{"compound": "AlN", "space_group": "P63mc", "system": "Sb_Al at the PSF on the (11-20) plane, fault vector 1/2[1-101], defect charge q = 0", "method": "r2SCAN meta-GGA", "QTAIM charge of Sb in the site adjacent to the fault plane [e]": 1.49, "d_min(Sb–X) at the site nearest the fault plane, X = any neighboring atom [Å]": 2.109, "Bader charge of Sb far from the fault [e]": 1.49, "shortest bond length of Sb in the bulk-like region away from the fault [Å]": 2.082, "V_rel (far from the fault) [Å3]": 12.2}
{"compound": "Sb adatom on a free-standing 1H-MoS2 monolayer containing a single top-layer S vacancy", "system": "as adsorbed, incident from above", "method": "r2SCAN+rVV10", "QTAIM charge of Sb [e]": 0.19, "Hirshfeld-partitioned spin magnetization on Sb [Bohr magnetons]": 0.21, "total spin magnetic moment [Bohr magnetons]": 1, "shortest Sb–Mo distance d_min [Å]": 2.77}
{"compound": "an extra Sb atom in amorphous Al2O3", "system": "charge +2, mean over cells' lowest sites", "method": "r2SCAN meta-GGA", "remark": "a learned potential made the glass", "QTAIM charge of Sb [e]": 1.34, "total spin magnetic moment [Bohr magnetons]": 1}
{"compound": "one antimony atom on free-standing graphene with a single carbon vacancy whose 3 rim atoms are replaced by nitrogen", "system": "at its adsorption site", "method": "r2SCAN+rVV10", "QTAIM charge of Sb [e]": 1.15, "Hirshfeld-partitioned spin magnetization on Sb [Bohr magnetons]": 0.80, "total spin magnetic moment [Bohr magnetons]": 2, "shortest Sb–N distance d_min [Å]": 2.15}
{"compound": "gaseous antimony triiodide (SbI3)", "system": "Sb atom (bonded to 3 I), molecule in vacuo", "method": "r2SCAN on r2SCAN+rVV10 geometries", "Bader atomic charge q(Sb) in the electronic ground state [e]": 0.96, "net Bader charge of the core-ionized antimony atom, core-hole charge included [e]": 0.88}
{"compound": "gaseous trimethylantimony (SbMe3)", "system": "Sb atom (bonded to 3 C), molecule in vacuo", "method": "r2SCAN on r2SCAN+rVV10 geometries", "Bader atomic charge q(Sb) in the electronic ground state [e]": 1.07, "net Bader charge of the core-ionized antimony atom, core-hole charge included [e]": 1.22}
{"compound": "an extra Sb atom in amorphous InGaZnO4", "system": "charge +5, mean over cells", "method": "r2SCAN meta-GGA", "remark": "a learned potential made the glass", "Bader atomic charge of Sb at the migration starting point [e]": 3.03, "N↑ − N↓ in the initial state of migration [Bohr magnetons]": 0, "minimum Sb–neighbour separation at the beginning of the migration path [Å]": 1.94, "strain energy of the amorphous host at the initial state of the hop [eV]": 9.91}
{"compound": "one antimony atom on an unsupported, defect-free monolayer of 1T-SnS2", "system": "at its adsorption site", "method": "r2SCAN+rVV10", "QTAIM charge of Sb [e]": 0.82, "shortest Sb–S distance d_min [Å]": 2.45}
{"compound": "excess Sb atom dissolved in porous OSG (SiCOH) at two methyl groups per three Si", "system": "charge state q = +1, lowest-energy site per supercell, averaged over supercells", "method": "r2SCAN meta-GGA", "remark": "the glass is a bond-switching model", "QTAIM charge of Sb [e]": 1.39, "total spin magnetic moment [Bohr magnetons]": 0}
{"compound": "GaN", "space_group": "P63mc", "system": "Sb_Ga at the PSF on the (11-20) plane, fault vector 1/2[1-101], defect charge q = 0", "method": "r2SCAN meta-GGA", "QTAIM charge of Sb in the site adjacent to the fault plane [e]": 1.56, "d_min(Sb–X) at the site nearest the fault plane, X = any neighboring atom [Å]": 2.104, "Bader charge of Sb far from the fault [e]": 1.54, "shortest bond length of Sb in the bulk-like region away from the fault [Å]": 2.093, "V_rel (far from the fault) [Å3]": 11.5}
{"compound": "Au", "space_group": "Fm-3m", "system": "Sb on Au's site at the intrinsic stacking fault on (111)", "method": "r2SCAN (VASP)", "QTAIM charge of Sb in the site adjacent to the fault plane [e]": 0.7, "d_min(Sb–Au) at the site closest to the fault plane [Å]": 2.959, "Sb off-site displacement (site nearest the fault plane) [Å]": 0.02, "Bader charge of Sb far from the fault [e]": 0.7, "minimum Sb–Au distance far from the fault plane [Å]": 2.952, "off-center displacement of Sb far from the fault [Å]": 0.00}
{"compound": "Sb adatom on a free-standing 1H-WSe2 monolayer containing a single top-layer Se vacancy", "system": "as-landed position, atom supplied from below", "method": "r2SCAN+rVV10", "QTAIM charge of Sb [e]": 0.04, "Hirshfeld-partitioned spin magnetization on Sb [Bohr magnetons]": 2.69, "total spin magnetic moment [Bohr magnetons]": 3, "shortest Sb–Se distance d_min [Å]": 3.69}